{"compound": "Pd2In", "space_group": "Pnma", "method": "r2SCAN + SOC", "remark": "not checked against measurements", "square of the intraband plasma energy along the a axis [eV²]": 12.8, "b-axis Drude plasma energy squared [eV²]": 27.5, "cc component of the squared intraband plasma frequency, (ħω_p,cc)² [eV²]": 40.5}
{"compound": "ScPtGa", "space_group": "Pnma", "method": "GGA-PBEsol", "remark": "not checked against measurements", "square of the intraband plasma energy along the a axis [eV²]": 30.4, "b-axis Drude plasma energy squared [eV²]": 20.7, "cc component of the squared intraband plasma frequency, (ħω_p,cc)² [eV²]": 12.7}